Computed values

1. In$_{2}$AlAsSb$_{2}$ (Pm): r2SCAN lattice constant a 7.664 Å, lattice constant b 4.427 Å, lattice constant c 10.83 Å
2. LaAuSi (P$\bar{6}$m2): r2SCAN lattice constant a 4.340 Å, lattice constant c 4.303 Å
3. SnCoGe (F$\bar{4}$3m), lead substituting for germanium, 1-in-8 replacement: r2SCAN lattice constant a 5.947 Å, mean distance from the doped site to its 4 nearest neighbours 2.665 Å, change in volume per atom 2.865 %
4. YScGa (P4/nmm): r2SCAN lattice constant a 4.274 Å, lattice constant c 7.906 Å, density 4.681 g/cm³, mean distance to the nearest neighbour 2.984 Å, shortest distance between two atoms 2.930 Å